Calculated properties

1. zinc blende AlN co-doped with 16.7% Mg and 16.7% Sn on the cation sites, stress-free, one quasi-random Al32Mg8Sn8N48 cell: r2SCAN+rVV10 mean Bader charge of Al 2.49 e, mean Bader charge of Sn 1.98 e, mean Bader charge of Mg 1.69 e, mean Bader charge of N -2.27 e
2. H on O's site in a stack of amorphous HfO2 between TiN(001) electrodes, 1.8 Å from the electrode's outer plane at interface 1, at a site bonded to 2 Hf + 1 Ti, 8.6×10¹³ per cm²: PBEsol (remark: one site in one model; not checked against measurements) formation energy at the electrode's Fermi level (against H2 molecules and O2 molecules) 4.72 eV
3. NbN(100), starting from the clean surface, with 1.3 N per nm² each exchanged for 3 F, reaction N(surface) + 3/2 F2(g) → 3 F(surface) + 1/2 N2(g), 0.78 nm² cell: r2SCAN+rVV10 (remark: not checked against measurements) mean reaction energy (from zero up to this coverage) -11.74 eV
4. A-type La2O3, vacancy on the La sublattice adjacent to a Si dopant on a La site, charge -2, C1 but nearly Cs symmetry, local vibrational mode: the highest of 5, mainly a stretch of O-Si: HSE06 at r2SCAN's lattice (remark: its lab check passed, but had no case like this) harmonic wavenumber 887 cm-1
5. gaseous Rh(iPr-amd)(CO)2, name: dicarbonyl(N,N'-diisopropylacetamidinato)rhodium: G0W0@ωB97X-D3(BJ)//ωB97X-D3(BJ) (remark: not checked against measurements) binding energy of occupied level 7 (counted from the highest, with levels of like energy grouped) 10.9 eV, binding energy of occupied level 8 (counted from the highest, with levels of like energy grouped) 11.6 eV, binding energy of occupied level 9 (counted from the highest, with levels of like energy grouped) 12.2 eV, binding energy of occupied level 10 (counted from the highest, with levels of like energy grouped) 12.5 eV, binding energy of occupied level 11 (counted from the highest, with levels of like energy grouped) 12.8 eV, binding energy of occupied level 12 (counted from the highest, with levels of like energy grouped) 13.7 eV
6. third intermediate along the aqueous H3PO4 etching pathway of TiO2, modeled as Ti-O bond cleavage in the Ti(OH)3-OTi(OH)3 cluster, 1 further explicit water, etchant at 1 mol/L, a path on which the metal first binds the new group; at this point: with the bond whole and a new group other than water on the metal: ωB97M-V/SMD//B3LYP-D4 Ti-O Wiberg bond order (bond to the leaving group) 0.32, intrinsic atomic orbital charge on the central Ti 1.48 e, intrinsic atomic orbital charge on the leaving O -0.78 e
7. a-SiO2 slab with a surface OH concentration of 4.1 per nm², reaction (O)2Al(OiPr)* + H2O → (O)2Al(OH)* + iPrOH (co-reactant's ligand exchange; following O-H* + AlMe2(OiPr) → O-AlMe(OiPr)* + CH4 and then O-H* + O-AlMe(OiPr)* → (O)2Al(OiPr)* + CH4; the grafted Al is bonded to two O, one OH and one Si of the surface), 1.45 nm² cell: rev-vdW-DF2//r2SCAN+rVV10 (remark: not checked against measurements; includes a rearrangement of the surface; one patch of a glass that a learned potential made) adsorption energy before reaction (negative if bound) -1.20 eV
8. C1 W1 in P-6m2, WC-type structure, in shear on (11-20) along [0001], other stresses relaxed: r2SCAN volume change (at 21% shear strain) 3.6 %, volume change (at 24.5% shear strain) 4.8 %, volume change (at 28% shear strain) 6.0 %
9. Hf1 O4 Si1 in I4_1/amd, Ni dopant on a Hf site, charge -1, spin 3/2, about Cs symmetry, nucleus: O with 1 Si at 1.63 Å, 1 Ni at 2.10 Å and 1 Hf at 2.21 Å, 2.1 Å from the atom with the most spin, mean of 2 alike: PBEsol on HSE06 geometries (remark: the sign means little, as η is near 1) quadrupole coupling eQVzz/h of ¹⁷O -4.04 MHz
10. GeS2 in the amorphous state, one HF molecule, at one cell's lowest site, centred 3.04 Å from the nearest atom of the undisturbed glass, closest contacts H to S 2.14 Å and H to Ge 3.05 Å: PBE0-D3(BJ) on r2SCAN+rVV10 geometries (remark: not checked against measurements; a learned potential made the glass) solution energy (from the free gas, negative if bound) -0.41 eV
11. amorphous InGaZnO4 (cooled at 270 K/ps), O atom (of a hydroxyl; neighbours In at 2.16 Å (which has 6 O), In at 2.25 Å (6 O), Zn at 2.26 Å (5 O), Zn at 2.45 Å (5 O); H at 0.969 Å; 0.97 Å from the defect) at interstitial H (charge +1; as a hydroxyl; nearest metals In at 2.5 Å, Zn at 2.5 Å, Zn at 2.7 Å, Zn at 2.7 Å and In at 2.7 Å), 1 eV broadening, energy scale calibrated to ZnO's measured peak: r2SCAN with half a core hole (remark: such values missed their lab check; a learned potential made the glass) onset of the O K-edge absorption (where the cross-section reaches 0.25 Mb) 533.37 eV, centroid of the O K-edge absorption (over 528 to 548 eV) 540.13 eV, peak energy of the O K-edge absorption (1st of 3 peaks) 535.8 eV, peak energy of the O K-edge absorption (2nd of 3 peaks) 542.6 eV, peak energy of the O K-edge absorption (3rd of 3 peaks) 546.9 eV
12. amorphous InGaO_x (In/Ga = 3/1), O atom (bonded to 4 In; 3.99 Å from the defect) at an O vacancy holding one H (charge +1; as H on metal; the missing O was bonded to 4 In; nearest metals In at 2.2 Å, In at 2.4 Å, In at 2.6 Å, In at 2.7 Å and Ga at 2.9 Å): r2SCAN (remark: such values missed their lab check; a learned potential made the glass) quadrupole coupling C_Q of ¹⁷O -2.87 MHz, field-gradient asymmetry η 0.52
13. polar orthorhombic (Pca21) HfO2 with Ce on 12.5% of the cation sites, (001) film at -2% biaxial strain, one quasi-random Hf28Ce4O64 cell, uniform polarization reversal through the tetragonal structure: LDA (remark: the same calculation in r2SCAN+rVV10 missed its lab check; real films switch at far lower fields) intrinsic coercive field from the path's steepest slope (forward) 12.4 MV/cm, intrinsic coercive field from the path's steepest slope (backward) 11.5 MV/cm
14. diffusion of Ti through the fcc Ir lattice: PBEsol (remark: the same calculation in r2SCAN missed its lab check) energy of the substitutional Ti above the most stable state of Ti there 0.00 eV, energy of the pair of substitutional Ti and a vacancy on Ir sites above the most stable state of Ti there 1.83 eV
15. bare cubic TaN(100), distorted, reaction HfCl3* → HfCl2* + Cl* (further dissociation; following HfCl4 → HfCl3* + Cl*; the grafted Hf is bonded to one N of the surface), 1.54 nm² cell: r2SCAN+rVV10 (remark: not checked against measurements; its electronic state is in doubt; the ideal slab's distortion is peculiar to this cell) activation barrier 0.61 eV
16. amorphous InZnO_x (In/Zn = 2/1), In atom (bonded to 5 O; to 6 O without the defect; 2.62 Å from the defect) at an O vacancy holding two H (charge +2; as one H on metal and a hydroxyl; the missing O was bonded to 4 In; nearest metals In at 1.9 Å, In at 2.0 Å, In at 2.4 Å, In at 2.6 Å and In at 3.3 Å): r2SCAN (remark: such values missed their lab check, which had only other elements; a learned potential made the glass; includes a lasting rearrangement of the glass; the sign means little, as η is near 1) quadrupole coupling C_Q of ¹¹⁵In 178 MHz, field-gradient asymmetry η 0.98
17. Al1 N1, Ti dopant on an Al site adjacent to a Si dopant on an Al site, charge +1, spin 1/2, about C1 symmetry, nucleus: Al with 4 N at 1.87 to 1.95 Å, 3.17 Å from the atom with the most spin: HSE06 (remark: the isotropic part lacks core polarization) isotropic ²⁷Al hyperfine coupling a 12.2 MHz, axial ²⁷Al hyperfine coupling b (A∥ = a + 2b) 1.14 MHz
18. single Al adatom at a close-packed step on the Pt(100) surface: transition-state theory on PBEsol with r2SCAN+rVV10's prefactor (remark: the same calculation in r2SCAN+rVV10 missed its lab check on barriers; the prefactor is assumed, and may be tenfold off) rate per path of descending the step by exchange (25 °C) 33 s⁻¹, rate per path of descending the step by exchange (100 °C) 6400 s⁻¹, rate per path of descending the step by exchange (250 °C) 2.7e+06 s⁻¹, rate per path of descending the step by exchange (400 °C) 7.6e+07 s⁻¹
19. bare (110) face of GaAs, surface As atom (bonded to 3 Ga, and to Zr of the adsorbate; 0.2 Å below the adsorbate-free surface's top heavy atom) beside intact adsorbed Zr(NMe2)4, coverage 0.74 per nm²: r2SCAN ΔSCF on r2SCAN+rVV10 geometries (remark: its lab check passed, but had no case like this) core-level As 3d5/2 binding-energy shift (relative to the substrate's own line) -0.40 eV, initial-state part of the As 3d5/2 shift (relative to the substrate's own line) -0.56 eV, final-state (screening) part of the As 3d5/2 shift (relative to the substrate's own line) 0.16 eV
20. carbon diffusion along the CSL heterointerface of Cu(111) and O-terminated low-quartz SiO2(0001), matched at 4:1 surface cells, rotated by 0°, SiO2 strained by 2.8% and 2.8%: RPBE (remark: the same calculation in r2SCAN missed its lab check; an idealized interface) activation energy including any defect formation (along [-101]) 0.90 eV, activation energy including any defect formation (along [1-21]) 0.90 eV, activation energy in the easiest direction minus the bulk's -0.16 eV, activation energy in the easiest direction minus the bulk's, plus the segregation energy -0.91 eV
21. amorphous InGaO_x (In/Ga = 1/1), O atom (neighbours Ga at 1.86 Å (which has 4 O), Ga at 1.90 Å (5 O), In at 2.10 Å (6 O)), defect-free, quenched sample 7: r2SCAN (remark: not checked against measurements; a learned potential made the glass) initial-state O 1s binding-energy shift (relative to its element's mean in the defect-free film) -0.37 eV
22. surface reaction CH3CH2CH2CH3(a) → CH3CH2CH2CH2(a) + H(a) on the Si termination of TiSi(210) (unit cell axes b < c < a): optB88-vdW//rev-vdW-DF2 (remark: the same calculation in rev-vdW-DF2 missed its lab check) activation barrier from the adsorbed reactant 1.19 eV, energy of the transition state relative to the gas-phase reactant 0.62 eV
23. non-crystalline SiOₓ of composition x = 1.75 (Si40O70 cell), reaction Si-Si + HCl → Si-Cl + H-Si of one molecule with one Si-Si bond, at one 2.35 Å bond picked for a low transition state, with the attacked Si bonded to 3 O and 1 Si, and the leaving Si to 3 O and 1 Si at angles of 102°, 103° and 132° to the bond: rev-vdW-DF2 on r2SCAN+rVV10 geometries (remark: barely checked against measurements; the glass is a bond-switching model; probably about 0.2 eV too low, to judge by coupled cluster on molecules; the highest of 2 saddles) transition-state energy (relative to the free gas and the empty glass) 1.11 eV, activation barrier (from the molecule's lowest state beside the bond) 1.40 eV
24. diamond-cubic Ge in Fd-3m, Au on Ge's site, at the measured lattice, charge -1, atom: Ge with 3 Ge at 2.42 to 2.45 Å and 1 Au at 2.43 Å, 2.4 Å from the defect: r2SCAN (remark: the ground state's spin is unsure) Bader charge of Ge (ground state) 0.13 e, change in the Bader charge of Ge (from the perfect crystal) 0.13 e
25. amorphous phase of In-Ga-Zn-O with 2:1:2 cation stoichiometry, O atom (bonded to 1 In, 1 Ga and 2 Zn at 1.88 to 2.25 Å), defect-free, quenched sample 6: LAK on r2SCAN geometries (remark: such values missed their lab check; a learned potential made the glass) quadrupole coupling C_Q of ¹⁷O 3.02 MHz
26. amorphous Ga-Zn oxide (Ga:Zn = 1:5), O atom (bonded to 1 Ga and 2 Zn; to 1 Ga and 3 Zn without the defect; 2.78 Å from the defect) at interstitial H (charge -1; as H on metal; nearest metals Zn at 1.6 Å, Ga at 1.7 Å, Ga at 3.1 Å, Zn at 3.2 Å and Zn at 3.4 Å): HSE06 on r2SCAN geometries (remark: such values missed their lab check; a learned potential made the glass; usually not the lowest form at this charge) quadrupole coupling C_Q of ¹⁷O 4.44 MHz
27. amorphous phase of In-Ga-Zn-O with 2:3:1 cation stoichiometry, O atom (bonded to 2 Ga and 1 Zn; 3.17 Å from the defect) at an O vacancy holding one H (charge +1; as H on metal; the missing O was bonded to 1 In, 2 Ga and 1 Zn; nearest metals Ga at 2.0 Å, Zn at 2.1 Å, In at 2.3 Å, Ga at 2.4 Å and Ga at 3.4 Å): HSE06 on r2SCAN geometries (remark: such values missed their lab check; a learned potential made the glass; includes a lasting rearrangement of the glass) quadrupole coupling C_Q of ¹⁷O 5.45 MHz
28. ScAl in Pm-3m, Na migration by the vacancy mechanism, on Sc's site, paired with a vacancy of Sc: PBEsol on r2SCAN geometries (remark: not checked against measurements) solute-vacancy binding energy (positive if they attract) 0.01 eV
29. free sheet of graphene, one impact of a neutral 50 eV Ar atom, incident at 55° from the normal, on a line that passes 1.92 Å from C at the top and 1.27 Å from C at the top, slab at 0 K: r2SCAN molecular dynamics (remark: not checked against measurements; one trajectory, not a mean) kinetic energy of the reflected Ar 24.50 eV, share of its energy that the reflected Ar keeps 49.0 %, exit angle of the reflected Ar (from the normal) 57 degrees, scattering angle of the reflected Ar (from its incident direction) 68 degrees
30. perovskite BaZrO3 with 2 In for Zr and 1 O vacancy in 8 formula units, lowest arrangement found, stress-free, space group Pmm2: r2SCAN+rVV10 (remark: not checked against measurements; its symmetry isn't settled) effective coordination number of Zr 6, largest displacement of Zr from its ideal site 0.03 Å, mean bond length of In 2.097 Å, shortest bond of In 2.032 Å, effective coordination number of In 5, largest displacement of In from its ideal site 0.07 Å
31. reaction MoHCp(CO)3* → MoH(cyclo[CCHCHCHCH])(CO)3* + H* on Mo(110) precovered with 11.4 O per nm², 1.75 nm² cell: harmonic transition-state theory on rev-vdW-DF2 (remark: this method missed its lab check on clean surfaces' barriers; the layer has a lower arrangement that the search missed; the barrier may be far too high, as the path may not begin at the reactant's lowest pose; may be too fast, as any rise to the separated fragments isn't counted) log10 of the reaction probability per collision from the gas (300 °C, if the layer doesn't block it) -1.4
32. 2H-WSe2 in P6_3/mmc, H interstitial adjacent to a Mo dopant on a W site, 2H polytype, at the measured lattice, charge +1, atom: Se with 2 W at 2.52 Å and 1 Mo at 2.53 Å, 2.5 Å from the defect: r2SCAN ΔSCF (remark: such values missed their lab check, which had only other elements) core-level Se 3d binding-energy shift (relative to the perfect crystal) 0.36 eV, initial-state part of the Se 3d shift (relative to the perfect crystal) 0.41 eV, final-state (screening) part of the Se 3d shift (relative to the perfect crystal) -0.05 eV